DFT results

| Compound | Symmetry | Method | Remark | SrHfO3–MgHfO3 mixing energy (I4/mcm endmembers as reference) [meV per atom] |
|---|---|---|---|---|
| SrMgHf2O6 | I-42m | DFT-PBEsol | doubtful: the cell and its end members may not have kept one structure | -23.55 |